Calculations on adsorbed CH₃N(CH₃)NH on Pt(111) with rev-vdW-DF2 yield a shortest bond from adsorbate N to surface Pt of 2.09 Å, a C-N bond length within the adsorbate of 1.49 Å and a N-N bond length within the adsorbate of 1.46 Å.